Computed values

SrPbW2O8 (space group I-4) by r2SCAN meta-GGA (remark: doubtful: it includes the strain energy of another functional's geometry) => enthalpy of formation -2.49 eV per atom
defect chalcopyrite ZnAl2Te4 by DFT-LDA => enthalpy of formation -0.42 eV per atom
ZrNbSi2 (space group R-3m) by SevenNet-0 (machine-learned potential) (remark: doubtful: it relaxed to a cell whose proportions differ from the given one's by over 8%) => enthalpy of formation -0.55 eV per atom
trigonal YAlN2 (space group P3m1) by PET-MAD-S 1.6 (machine-learned potential) => enthalpy of formation -1.44 eV per atom